DFT results

[AM05] famatinite Cu3SbS4 [I-42m]: mean density of states in a window of roughly ±0.2 eV centred on E_F = 0.258 states/eV per atom
[SCAN+rVV10] Hf3Se4Te2 [P-3m1]: mean density of states in a window of roughly ±0.2 eV centred on E_F = 0.161 states/eV per atom
[LDA] intermetallic Mn5Co [P-62m]: mean density of states in a window of roughly ±0.2 eV centred on E_F = 1.211 states/eV per atom
[r2SCAN+D3(BJ)-ATM] intermetallic VZn3 [Pm-3m]: mean density of states in a window of roughly ±0.2 eV centred on E_F = 0.456 states/eV per atom, average v_F = 3.911 10⁵ m/s
[HSE06] strontium copper oxide SrCuO2 [Cmcm], [010], [001] shear strain component = +2.4%: mean density of states in a window of roughly ±0.2 eV centred on E_F = 0.129 states/eV per atom, energy relative to the unstrained structure = 2.034 meV per atom, σ_shear = 1.895 GPa
[HISS] Y3AlO [Pm-3m]: mean density of states in a window of roughly ±0.2 eV centred on E_F = 0.527 states/eV per atom, G_H = 56.68 GPa, Hill Young's modulus E_H = 140.9 GPa, elastic stiffness c11 = 163.9 GPa, elastic stiffness c12 = 55.18 GPa, elastic stiffness c44 = 58.29 GPa
[HSEsol] intermetallic CaYIrRh3 [R3m], [0001], [1-100] shear strain component = +2.4%: mean density of states in a window of roughly ±0.2 eV centred on E_F = 0.571 states/eV per atom, energy relative to the unstrained structure = 1.870 meV per atom, σ_shear = 1.444 GPa
[AM05] Nb [Fd-3m]: mean density of states in a window of roughly ±0.2 eV centred on E_F = 1.021 states/eV per atom
[LAK] titanium molybdenum vanadium nitride Ti2MoVN4 [P3m1]: mean density of states in a window of roughly ±0.2 eV centred on E_F = 0.434 states/eV per atom, spin polarization P close to the Fermi level = -10.51 %, largest atomic spin magnetic moment = 0.952 μB
[optB88-vdW] SrAgCuZn [R3m]: mean density of states in a window of roughly ±0.2 eV centred on E_F = 0.437 states/eV per atom, average v_F = 7.526 10⁵ m/s
[PBEsol] silver gallium bismuth selenide AgGa2BiSe2 [I-4m2]: mean density of states in a window of roughly ±0.2 eV centred on E_F = 0.152 states/eV per atom
[LAK] hafnium silicide Hf3Si2 [P4/mbm], (110)-plane biaxial strain: -1%: mean density of states in a window of roughly ±0.2 eV centred on E_F = 0.575 states/eV per atom
[PBEsol] intermetallic MgNiPtZn [F-43m]: mean density of states in a window of roughly ±0.2 eV centred on E_F = 0.470 states/eV per atom, average v_F = 5.463 10⁵ m/s, directionally averaged bare plasma frequency = 6.090 eV, ⟨ρλ⟩ (orientational average) = 9.270 10⁻¹⁶ Ω m²
[r2SCAN] intermetallic Ti4PtZn [P4/mmm]: mean density of states in a window of roughly ±0.2 eV centred on E_F = 0.630 states/eV per atom, directionally averaged bare plasma frequency = 3.977 eV, ω_p (basal plane) = 4.477 eV, free-carrier plasma energy in the c direction = 2.713 eV, ⟨ρλ⟩ (orientational average) = 12.40 10⁻¹⁶ Ω m², product of resistivity and electron mean free path in the ab plane = 9.780 10⁻¹⁶ Ω m²
[PBEsol] ordered W0.5Mo1.5Ta0.5Nb0.5 [Cmm2]: mean density of states in a window of roughly ±0.2 eV centred on E_F = 0.525 states/eV per atom, G_H = 100.8 GPa, Hill Young's modulus E_H = 267.2 GPa, directionally averaged bare plasma frequency = 7.171 eV, ⟨ρλ⟩ (orientational average) = 7.919 10⁻¹⁶ Ω m², Poisson's ratio (Hill) = 0.326
[MS1] Sn3Si7 [I-4m2], -1.5% biaxial strain in the (001) plane: mean density of states in a window of roughly ±0.2 eV centred on E_F = 0.102 states/eV per atom, energy relative to the unstrained structure = 5.406 meV per atom, average in-plane stress (tensile positive) = -2.266 GPa
[LDA] intermetallic TaMo4 [I4/mmm]: mean density of states in a window of roughly ±0.2 eV centred on E_F = 0.445 states/eV per atom
[TM] Y2Pt3NiAl2 [P3m1]: mean density of states in a window of roughly ±0.2 eV centred on E_F = 0.572 states/eV per atom
[PBEsol] rock-salt ScN [Fm-3m], -3% biaxial strain in the (110) plane: mean density of states in a window of roughly ±0.2 eV centred on E_F = 0.037 states/eV per atom, energy relative to the unstrained structure = 32.61 meV per atom, average in-plane stress (tensile positive) = -16.33 GPa
[r2SCAN] MgCo2Al3 [P4/mmm]: mean density of states in a window of roughly ±0.2 eV centred on E_F = 0.439 states/eV per atom, directionally averaged bare plasma frequency = 4.798 eV, ω_p (basal plane) = 4.381 eV, free-carrier plasma energy in the c direction = 5.538 eV, ⟨ρλ⟩ (orientational average) = 12.56 10⁻¹⁶ Ω m², product of resistivity and electron mean free path in the ab plane = 14.51 10⁻¹⁶ Ω m²
[r2SCAN] Sc2SbBi [P63/mmc], at 4 GPa: mean density of states in a window of roughly ±0.2 eV centred on E_F = 0.187 states/eV per atom
[TPSS] ordered Sn0.5Ge2.5C [R3m], +1.5% biaxial (0001) strain at constant perpendicular cell length: mean density of states in a window of roughly ±0.2 eV centred on E_F = 0.093 states/eV per atom
[WC] Nb5W [Cmmm]: mean density of states in a window of roughly ±0.2 eV centred on E_F = 1.273 states/eV per atom
[PBEsol] PtSi4C4Sn [P3m1], (11-20)-plane biaxial strain: +1.5%: mean density of states in a window of roughly ±0.2 eV centred on E_F = 0.155 states/eV per atom, energy relative to the unstrained structure = 6.846 meV per atom, average in-plane stress (tensile positive) = 5.880 GPa
[LDA] cobalt manganese antimonide Co2MnSb [Fm-3m], lattice fixed to that of Co2MnGa: mean density of states in a window of roughly ±0.2 eV centred on E_F = 1.167 states/eV per atom, average v_F = 2.188 10⁵ m/s, spin polarization P close to the Fermi level = -57.38 %, largest atomic spin magnetic moment = 2.909 μB
[TM] intermetallic MgHfPtZn [F-43m], +1.5% biaxial (001) strain at constant perpendicular cell length: mean density of states in a window of roughly ±0.2 eV centred on E_F = 0.456 states/eV per atom, average v_F = 4.287 10⁵ m/s, energy relative to the unstrained structure = 6.525 meV per atom, average in-plane stress (tensile positive) = 4.245 GPa
[mTASK] CaGeN [P4/nmm], under uniaxial strain of +3% in the [001] direction, other dimensions fixed: mean density of states in a window of roughly ±0.2 eV centred on E_F = 0.152 states/eV per atom
[WC] scandium zinc carbide Sc3ZnC [P63/m]: mean density of states in a window of roughly ±0.2 eV centred on E_F = 0.755 states/eV per atom
[r2SCAN+rVV10] RuCoAl [Cmcm], -0.8% biaxial strain in the (001) plane: mean density of states in a window of roughly ±0.2 eV centred on E_F = 0.651 states/eV per atom, spin polarization P close to the Fermi level = -44.18 %, largest atomic spin magnetic moment = 2.071 μB, energy relative to the unstrained structure = 2.130 meV per atom, average in-plane stress (tensile positive) = -3.184 GPa
[HSE06] calcium platinum boride CaPt3B [P4mm]: mean density of states in a window of roughly ±0.2 eV centred on E_F = 0.274 states/eV per atom
[PBEsol+SOC] intermetallic IrPd3Zn4 [P4/mmm]: mean density of states in a window of roughly ±0.2 eV centred on E_F = 0.280 states/eV per atom
[r2SCAN+rVV10] zirconium titanium silicide ZrTiSi [P-62m]: mean density of states in a window of roughly ±0.2 eV centred on E_F = 0.573 states/eV per atom